Simulation summary

formula & symmetry & system & method & remark & result \\
\hline
LaRh3Si2 & P6/mmm & r2SCAN structure & HSE06 + Boltzmann transport with a constant mean free path & the same calculation in r2SCAN missed its lab check; so anisotropic that a polycrystal's value can lie far from the mean & initial slope dρ_H/dB of the ordinary Hall resistivity for B ∥ a at 295 K (negative if electron-like) -0.363 ×10⁻¹⁰ m³/C; ordinary weak-field Hall coefficient at 295 K with the field along the c axis (negative for electron-like carriers) -14.5 ×10⁻¹⁰ m³/C; ordinary Hall coefficient R_0 in the weak-field limit at 295 K, averaged over directions (negative for electron-like carriers) -5.08 ×10⁻¹⁰ m³/C \\
D022 Al3Hf & - & r²SCAN geometry & r2SCAN + spin-orbit coupling + Boltzmann transport with a constant relaxation time & the same calculation in r2SCAN missed its lab check on Hall coefficients for a constant mean free path; a component's sign depends on the scattering that is assumed & initial slope dρ_H/dB of the ordinary Hall resistivity for B ∥ a at 295 K (negative if electron-like) -0.428 ×10⁻¹⁰ m³/C; ordinary weak-field Hall coefficient at 295 K with the field along the c axis (negative for electron-like carriers) 1.11 ×10⁻¹⁰ m³/C; ordinary Hall coefficient R_0 in the weak-field limit at 295 K, averaged over directions (negative for electron-like carriers) 0.084 ×10⁻¹⁰ m³/C \\
Re3As7 & Im-3m & r2SCAN structure & r2SCAN + Boltzmann transport with a constant mean free path & this method missed its lab check; the mean Hall coefficient's sign depends on the scattering that is assumed; the bands' parts of the mean Hall coefficient nearly cancel, so unequal scattering could change even its sign & ordinary R_H at 295 K (low-field limit, negative if electron-like) 2.43 ×10⁻¹⁰ m³/C \\
LaPd2In & P63/mmc & r2SCAN structure & r2SCAN + spin-orbit coupling + Boltzmann transport with a constant relaxation time & the same calculation in r2SCAN missed its lab check on Hall coefficients for a constant mean free path & initial slope dρ_H/dB of the ordinary Hall resistivity for B ∥ a at 295 K (negative if electron-like) -1.39 ×10⁻¹⁰ m³/C; ordinary weak-field Hall coefficient at 295 K with the field along the c axis (negative for electron-like carriers) -1.15 ×10⁻¹⁰ m³/C; ordinary Hall coefficient R_0 in the weak-field limit at 295 K, averaged over directions (negative for electron-like carriers) -1.31 ×10⁻¹⁰ m³/C \\
Sc3RuC4 & C2/m & r2SCAN structure, axes b < c < a & HSE06 + Boltzmann transport with a constant mean free path & the same calculation in r2SCAN missed its lab check; the mean Hall coefficient's sign depends on the scattering that is assumed; so anisotropic that a polycrystal's value can lie far from the mean & ordinary Hall coefficient R_0 in the weak-field limit at 295 K, averaged over directions (negative for electron-like carriers) -5.41 ×10⁻¹⁰ m³/C \\
D022 TaNi3 & - & r²SCAN geometry & r2SCAN + Boltzmann transport with a constant mean free path & this method missed its lab check & initial slope dρ_H/dB of the ordinary Hall resistivity for B ∥ a at 295 K (negative if electron-like) 1.44 ×10⁻¹⁰ m³/C; ordinary weak-field Hall coefficient at 295 K with the field along the c axis (negative for electron-like carriers) 0.346 ×10⁻¹⁰ m³/C; ordinary Hall coefficient R_0 in the weak-field limit at 295 K, averaged over directions (negative for electron-like carriers) 1.08 ×10⁻¹⁰ m³/C \\
Sr2Pb3 & P4/mbm & r2SCAN structure & PBEsol + Boltzmann transport with a constant relaxation time & the same calculation in r2SCAN missed its lab check on Hall coefficients for a constant mean free path & initial slope dρ_H/dB of the ordinary Hall resistivity for B ∥ a at 295 K (negative if electron-like) 0.375 ×10⁻¹⁰ m³/C; ordinary weak-field Hall coefficient at 295 K with the field along the c axis (negative for electron-like carriers) 11.1 ×10⁻¹⁰ m³/C; ordinary Hall coefficient R_0 in the weak-field limit at 295 K, averaged over directions (negative for electron-like carriers) 3.93 ×10⁻¹⁰ m³/C \\
Al2NiSc & Cmcm & structure optimized with r2SCAN, axes chosen so that b > c > a & r2SCAN + Boltzmann transport with a constant relaxation time & this method missed its lab check on Hall coefficients for a constant mean free path; a component's sign depends on the scattering that is assumed; so anisotropic that a polycrystal's value can lie far from the mean & initial slope dρ_H/dB of the ordinary Hall resistivity for B ∥ a at 295 K (negative if electron-like) -0.098 ×10⁻¹⁰ m³/C; weak-field ordinary Hall coefficient at 295 K with the magnetic field along the b axis 1.77 ×10⁻¹⁰ m³/C; ordinary weak-field Hall coefficient at 295 K with the field along the c axis (negative for electron-like carriers) 2.46 ×10⁻¹⁰ m³/C; ordinary Hall coefficient R_0 in the weak-field limit at 295 K, averaged over directions (negative for electron-like carriers) 1.38 ×10⁻¹⁰ m³/C \\
Mg3Pt2Al & Fd-3m & r2SCAN structure & PBEsol + Boltzmann transport with a constant mean free path & the same calculation in r2SCAN missed its lab check & ordinary R_H at 295 K (low-field limit, negative if electron-like) -0.758 ×10⁻¹⁰ m³/C \\
Ca5Au2 & C2/c & r2SCAN-relaxed structure, b < c < a & LAK + Boltzmann transport with a constant mean free path & the same calculation in r2SCAN missed its lab check; the mean Hall coefficient's sign depends on the scattering that is assumed & ordinary Hall coefficient R_0 in the weak-field limit at 295 K, averaged over directions (negative for electron-like carriers) -0.465 ×10⁻¹⁰ m³/C \\
KNb4O6 & P4/mmm & r2SCAN structure & HSE06 + Boltzmann transport with a constant relaxation time & the same calculation in r2SCAN missed its lab check on Hall coefficients for a constant mean free path & initial slope dρ_H/dB of the ordinary Hall resistivity for B ∥ a at 295 K (negative if electron-like) 0.742 ×10⁻¹⁰ m³/C; ordinary weak-field Hall coefficient at 295 K with the field along the c axis (negative for electron-like carriers) 5.67 ×10⁻¹⁰ m³/C; ordinary Hall coefficient R_0 in the weak-field limit at 295 K, averaged over directions (negative for electron-like carriers) 2.39 ×10⁻¹⁰ m³/C \\
YAlSi & Cmcm & structure optimized with r2SCAN, axes chosen so that b > c > a & r2SCAN + Boltzmann transport with a constant mean free path & this method missed its lab check; the mean Hall coefficient's sign depends on the scattering that is assumed; so anisotropic that a polycrystal's value can lie far from the mean & initial slope dρ_H/dB of the ordinary Hall resistivity for B ∥ a at 295 K (negative if electron-like) -0.733 ×10⁻¹⁰ m³/C; weak-field ordinary Hall coefficient at 295 K with the magnetic field along the b axis -0.117 ×10⁻¹⁰ m³/C; ordinary weak-field Hall coefficient at 295 K with the field along the c axis (negative for electron-like carriers) 5.60 ×10⁻¹⁰ m³/C; ordinary Hall coefficient R_0 in the weak-field limit at 295 K, averaged over directions (negative for electron-like carriers) 1.58 ×10⁻¹⁰ m³/C \\
ZrBi2 & Pnnm & r2SCAN structure, axes c < a < b & r2SCAN + spin-orbit coupling + Boltzmann transport with a constant mean free path & the same calculation in r2SCAN missed its lab check; without dispersion, so weakly bound layers or chains may lie too far apart; the mean Hall coefficient's sign depends on the scattering that is assumed; so anisotropic that a polycrystal's value can lie far from the mean & initial slope dρ_H/dB of the ordinary Hall resistivity for B ∥ a at 295 K (negative if electron-like) 29.8 ×10⁻¹⁰ m³/C; weak-field ordinary Hall coefficient at 295 K with the magnetic field along the b axis -34.2 ×10⁻¹⁰ m³/C; ordinary weak-field Hall coefficient at 295 K with the field along the c axis (negative for electron-like carriers) -37.4 ×10⁻¹⁰ m³/C; ordinary Hall coefficient R_0 in the weak-field limit at 295 K, averaged over directions (negative for electron-like carriers) -13.9 ×10⁻¹⁰ m³/C \\
Rh8Zn5B4 & Cmmm & r2SCAN structure, axes c < a < b & LAK + Boltzmann transport with a constant relaxation time & the same calculation in r2SCAN missed its lab check on Hall coefficients for a constant mean free path; so anisotropic that a polycrystal's value can lie far from the mean & initial slope dρ_H/dB of the ordinary Hall resistivity for B ∥ a at 295 K (negative if electron-like) 3.78 ×10⁻¹⁰ m³/C; weak-field ordinary Hall coefficient at 295 K with the magnetic field along the b axis 1.23 ×10⁻¹⁰ m³/C; ordinary weak-field Hall coefficient at 295 K with the field along the c axis (negative for electron-like carriers) -0.201 ×10⁻¹⁰ m³/C; ordinary Hall coefficient R_0 in the weak-field limit at 295 K, averaged over directions (negative for electron-like carriers) 1.60 ×10⁻¹⁰ m³/C \\
ScAgGe & P-62m & r2SCAN structure & HSE06 + Boltzmann transport with a constant relaxation time & the same calculation in r2SCAN missed its lab check on Hall coefficients for a constant mean free path; the mean Hall coefficient's sign depends on the scattering that is assumed; so anisotropic that a polycrystal's value can lie far from the mean & initial slope dρ_H/dB of the ordinary Hall resistivity for B ∥ a at 295 K (negative if electron-like) -3.49 ×10⁻¹⁰ m³/C; ordinary weak-field Hall coefficient at 295 K with the field along the c axis (negative for electron-like carriers) 118 ×10⁻¹⁰ m³/C; ordinary Hall coefficient R_0 in the weak-field limit at 295 K, averaged over directions (negative for electron-like carriers) 37.0 ×10⁻¹⁰ m³/C \\
hcp Mg & - & r²SCAN geometry & r2SCAN + Boltzmann transport with a constant mean free path & this method missed its lab check; a component's sign depends on the scattering that is assumed; the bands' parts of the mean Hall coefficient nearly cancel, so unequal scattering could change even its sign & initial slope dρ_H/dB of the ordinary Hall resistivity for B ∥ a at 295 K (negative if electron-like) -0.169 ×10⁻¹⁰ m³/C; ordinary weak-field Hall coefficient at 295 K with the field along the c axis (negative for electron-like carriers) 0.099 ×10⁻¹⁰ m³/C; ordinary Hall coefficient R_0 in the weak-field limit at 295 K, averaged over directions (negative for electron-like carriers) -0.079 ×10⁻¹⁰ m³/C \\
Rh2Sb & Pnma & r2SCAN-relaxed structure, b < a < c & LAK + Boltzmann transport with a constant relaxation time & the same calculation in r2SCAN missed its lab check on Hall coefficients for a constant mean free path & initial slope dρ_H/dB of the ordinary Hall resistivity for B ∥ a at 295 K (negative if electron-like) 1.75 ×10⁻¹⁰ m³/C; weak-field ordinary Hall coefficient at 295 K with the magnetic field along the b axis 6.01 ×10⁻¹⁰ m³/C; ordinary weak-field Hall coefficient at 295 K with the field along the c axis (negative for electron-like carriers) 2.94 ×10⁻¹⁰ m³/C; ordinary Hall coefficient R_0 in the weak-field limit at 295 K, averaged over directions (negative for electron-like carriers) 3.57 ×10⁻¹⁰ m³/C \\
Mg2Ir5B2As & P4/mbm & r²SCAN geometry & PBEsol + Boltzmann transport with a constant mean free path & the same calculation in r2SCAN missed its lab check; may not be converged; so anisotropic that a polycrystal's value can lie far from the mean & initial slope dρ_H/dB of the ordinary Hall resistivity for B ∥ a at 295 K (negative if electron-like) 1.84 ×10⁻¹⁰ m³/C; ordinary weak-field Hall coefficient at 295 K with the field along the c axis (negative for electron-like carriers) -4.66 ×10⁻¹⁰ m³/C; ordinary Hall coefficient R_0 in the weak-field limit at 295 K, averaged over directions (negative for electron-like carriers) -0.329 ×10⁻¹⁰ m³/C \\
SrPd2As2 & I4/mmm & r²SCAN geometry & r2SCAN + spin-orbit coupling + Boltzmann transport with a constant relaxation time & the same calculation in r2SCAN missed its lab check on Hall coefficients for a constant mean free path; a component's sign depends on the scattering that is assumed & initial slope dρ_H/dB of the ordinary Hall resistivity for B ∥ a at 295 K (negative if electron-like) 0.297 ×10⁻¹⁰ m³/C; ordinary weak-field Hall coefficient at 295 K with the field along the c axis (negative for electron-like carriers) -0.725 ×10⁻¹⁰ m³/C; ordinary Hall coefficient R_0 in the weak-field limit at 295 K, averaged over directions (negative for electron-like carriers) -0.044 ×10⁻¹⁰ m³/C \\
Y2CoGa8 & P4/mmm & r²SCAN geometry & HSE06 + Boltzmann transport with a constant relaxation time & the same calculation in r2SCAN missed its lab check on Hall coefficients for a constant mean free path; so anisotropic that a polycrystal's value can lie far from the mean & initial slope dρ_H/dB of the ordinary Hall resistivity for B ∥ a at 295 K (negative if electron-like) -2.05 ×10⁻¹⁰ m³/C; ordinary weak-field Hall coefficient at 295 K with the field along the c axis (negative for electron-like carriers) -3.43 ×10⁻¹⁰ m³/C; ordinary Hall coefficient R_0 in the weak-field limit at 295 K, averaged over directions (negative for electron-like carriers) -2.51 ×10⁻¹⁰ m³/C \\
La2Rh3Si5 & Ibam & relaxed using the r2SCAN functional, c the shortest axis and b the longest & PBEsol + Boltzmann transport with a constant mean free path & the same calculation in r2SCAN missed its lab check & initial slope dρ_H/dB of the ordinary Hall resistivity for B ∥ a at 295 K (negative if electron-like) -5.05 ×10⁻¹⁰ m³/C; weak-field ordinary Hall coefficient at 295 K with the magnetic field along the b axis -2.13 ×10⁻¹⁰ m³/C; ordinary weak-field Hall coefficient at 295 K with the field along the c axis (negative for electron-like carriers) -4.02 ×10⁻¹⁰ m³/C; ordinary Hall coefficient R_0 in the weak-field limit at 295 K, averaged over directions (negative for electron-like carriers) -3.73 ×10⁻¹⁰ m³/C \\
NiB & Cmcm & axes a < c < b & RPBE + Boltzmann transport with electron-phonon scattering & the same calculation in r2SCAN missed its lab check on Hall coefficients for a constant mean free path & initial slope dρ_H/dB of the ordinary Hall resistivity for B ∥ a at 295 K (negative if electron-like) 0.942 ×10⁻¹⁰ m³/C; weak-field ordinary Hall coefficient at 295 K with the magnetic field along the b axis 4.06 ×10⁻¹⁰ m³/C; ordinary weak-field Hall coefficient at 295 K with the field along the c axis (negative for electron-like carriers) 1.46 ×10⁻¹⁰ m³/C; ordinary Hall coefficient R_0 in the weak-field limit at 295 K, averaged over directions (negative for electron-like carriers) 2.15 ×10⁻¹⁰ m³/C; 295 K Hall mobility calculated from directional means (phonon scattering only) 20 cm² V⁻¹ s⁻¹ \\
fcc Cs & - & r²SCAN geometry & HSE06 + Boltzmann transport with a constant relaxation time & the same calculation in r2SCAN missed its lab check on Hall coefficients for a constant mean free path & ordinary R_H at 295 K (low-field limit, negative if electron-like) -7.33 ×10⁻¹⁰ m³/C \\
YAuIn & P-62m & r2SCAN structure & HSE06 + Boltzmann transport with a constant mean free path & the same calculation in r2SCAN missed its lab check; so anisotropic that a polycrystal's value can lie far from the mean & initial slope dρ_H/dB of the ordinary Hall resistivity for B ∥ a at 295 K (negative if electron-like) 3.26 ×10⁻¹⁰ m³/C; ordinary weak-field Hall coefficient at 295 K with the field along the c axis (negative for electron-like carriers) 46.8 ×10⁻¹⁰ m³/C; ordinary Hall coefficient R_0 in the weak-field limit at 295 K, averaged over directions (negative for electron-like carriers) 17.8 ×10⁻¹⁰ m³/C \\
SrGa2 & P6/mmm & - & PBEsol + Boltzmann transport with electron-phonon scattering & the same calculation in r2SCAN missed its lab check on Hall coefficients for a constant mean free path; so anisotropic that a polycrystal's value can lie far from the mean & initial slope dρ_H/dB of the ordinary Hall resistivity for B ∥ a at 295 K (negative if electron-like) -5.83 ×10⁻¹⁰ m³/C; ordinary weak-field Hall coefficient at 295 K with the field along the c axis (negative for electron-like carriers) 10.6 ×10⁻¹⁰ m³/C; ordinary Hall coefficient R_0 in the weak-field limit at 295 K, averaged over directions (negative for electron-like carriers) -0.357 ×10⁻¹⁰ m³/C \\
Ta5Ga3 & I4/mcm & r²SCAN geometry & PBEsol + Boltzmann transport with a constant relaxation time & the same calculation in r2SCAN missed its lab check on Hall coefficients for a constant mean free path; so anisotropic that a polycrystal's value can lie far from the mean & initial slope dρ_H/dB of the ordinary Hall resistivity for B ∥ a at 295 K (negative if electron-like) 6.28 ×10⁻¹⁰ m³/C; ordinary weak-field Hall coefficient at 295 K with the field along the c axis (negative for electron-like carriers) 3.28 ×10⁻¹⁰ m³/C; ordinary Hall coefficient R_0 in the weak-field limit at 295 K, averaged over directions (negative for electron-like carriers) 5.28 ×10⁻¹⁰ m³/C \\
SrZn11 & I4_1/amd & r²SCAN geometry & LAK + Boltzmann transport with a constant relaxation time & the same calculation in r2SCAN missed its lab check on Hall coefficients for a constant mean free path; the mean Hall coefficient's sign depends on the scattering that is assumed & initial slope dρ_H/dB of the ordinary Hall resistivity for B ∥ a at 295 K (negative if electron-like) -2.16 ×10⁻¹⁰ m³/C; ordinary weak-field Hall coefficient at 295 K with the field along the c axis (negative for electron-like carriers) -0.681 ×10⁻¹⁰ m³/C; ordinary Hall coefficient R_0 in the weak-field limit at 295 K, averaged over directions (negative for electron-like carriers) -1.67 ×10⁻¹⁰ m³/C \\
ScAu4 & I4/m & r²SCAN geometry & PBEsol + Boltzmann transport with a constant relaxation time & the same calculation in r2SCAN missed its lab check on Hall coefficients for a constant mean free path; a component's sign depends on the scattering that is assumed & initial slope dρ_H/dB of the ordinary Hall resistivity for B ∥ a at 295 K (negative if electron-like) 1.65 ×10⁻¹⁰ m³/C; ordinary weak-field Hall coefficient at 295 K with the field along the c axis (negative for electron-like carriers) -1.08 ×10⁻¹⁰ m³/C; ordinary Hall coefficient R_0 in the weak-field limit at 295 K, averaged over directions (negative for electron-like carriers) 0.737 ×10⁻¹⁰ m³/C \\
LaAl2Ge2 & P-3m1 & r²SCAN geometry & r2SCAN + spin-orbit coupling + Boltzmann transport with a constant relaxation time & the same calculation in r2SCAN missed its lab check on Hall coefficients for a constant mean free path; so anisotropic that a polycrystal's value can lie far from the mean & initial slope dρ_H/dB of the ordinary Hall resistivity for B ∥ a at 295 K (negative if electron-like) -2.33 ×10⁻¹⁰ m³/C; ordinary weak-field Hall coefficient at 295 K with the field along the c axis (negative for electron-like carriers) -1.68 ×10⁻¹⁰ m³/C; ordinary Hall coefficient R_0 in the weak-field limit at 295 K, averaged over directions (negative for electron-like carriers) -2.11 ×10⁻¹⁰ m³/C \\
pyrite CuS2 & - & r²SCAN geometry & LAK + Boltzmann transport with a constant relaxation time & the same calculation in r2SCAN missed its lab check on Hall coefficients for a constant mean free path & ordinary R_H at 295 K (low-field limit, negative if electron-like) 2.80 ×10⁻¹⁰ m³/C \\
Li2MgIn & Fm-3m & r²SCAN geometry & r2SCAN + spin-orbit coupling + Boltzmann transport with a constant relaxation time & the same calculation in r2SCAN missed its lab check on Hall coefficients for a constant mean free path & ordinary R_H at 295 K (low-field limit, negative if electron-like) 0.939 ×10⁻¹⁰ m³/C \\
CsCl-type LuHg & Pm-3m & r2SCAN structure & PBEsol + Boltzmann transport with a constant mean free path & the same calculation in r2SCAN missed its lab check & ordinary R_H at 295 K (low-field limit, negative if electron-like) 1.07 ×10⁻¹⁰ m³/C \\